r²SCAN gives Ca2 O8 Sn3 (C2/m, no. 12) (at 15 GPa) an ε_s of 7.9.
GGA-PBEsol gives O9 Sn1 Sr3 Ti2 (P-3m1, no. 164) an ε_s of 127.9.
Experimentally, Ge3N4 (phase not stated) has a static permittivity of 6.5 (film). r²SCAN predicts that α-germanium(IV) nitride (+3.6% biaxial strain in the (11-20) plane, other dimensions held) has an ε_s of 9.7.
GGA-PBEsol predicts that RbLi2PBr6 (R-3) has an ε_s of 11.9.